[transition-state theory on HSE06-D3(BJ)//r2SCAN+rVV10] amorphous Si₃N₄ surface with 4.3 NH₂ nm⁻² and 4.3 NH nm⁻², reaction N-H* + HfCl4 → N-HfCl3* + HCl at a full inhibitor layer of methanesulfonic acid (bound by MeSO3H + NH2* → CH3SO3* + NH3; 3.4 per nm²), supercell area 1.16 nm², p_gas = 10 Pa (remark: not checked against measurements; its edge-sharing tetrahedra may be unusually reactive; one patch of a glass that a learned potential made; the slab has a lower form; with estimated vibrations): log10 of the rate constant from the adsorbed state in s⁻¹ at 250 °C = -8.4
[transition-state theory on rev-vdW-DF2//r2SCAN+rVV10] clean Cu(111), reaction HfCp(NMe2)3 → Hf(C5H5)(NMe2)2* + NMe2* (HfCp(NMe2)3 = (cyclopentadienyl)tris(dimethylamido)hafnium) at a full inhibitor layer of 1,3-dimethylimidazol-2-ylidene (bound by IMe → C5H7N2* + ½ H2; 3.4 per nm²), less one molecule per cell,, supercell area 1.48 nm², p_gas = 10 Pa (remark: not checked against measurements; the inhibitors move aside, over an unknown barrier; with estimated vibrations): log10 of the rate constant from the adsorbed state in s⁻¹ at 250 °C = -18.2
[transition-state theory on HSE06-D3(BJ)//r2SCAN+rVV10] non-crystalline SiO₂ with 4.1 surface OH groups per square nanometer, reaction WF6 → WF5* + F* at a full inhibitor layer of acetic acid (bound by AcOH + OH* → C2H3O2* + H2O; 3.4 per nm²), less one molecule per cell,, supercell area 1.45 nm², p_gas = 10 Pa (remark: not checked against measurements; one patch of a glass that a learned potential made; the slab has a lower form; with estimated vibrations): log10 of the rate constant from the adsorbed state in s⁻¹ at 400 °C = 0.3
[transition-state theory on HSE06-D3(BJ)//r2SCAN+rVV10] hydroxylated monoclinic ZrO2(-111), with 4.5 bridging OH per nm², reaction O-[C5H13O2Si]* + MoO2Cl2 → O-MoOCl2(O[C5H13O2Si])* at a full inhibitor layer of trimethoxy(propyl)silane (bound by Si(nPr)(OMe)3 + H* → SiC5H13O2* + CH4O; 2.3 per nm²), 1.33 nm² cell, gas at 10 Pa (remark: not checked against measurements; from a constrained structure, not a true saddle; the true top may be higher; with estimated vibrations): log10 of the rate constant from the adsorbed state in s⁻¹ at 400 °C = 5.1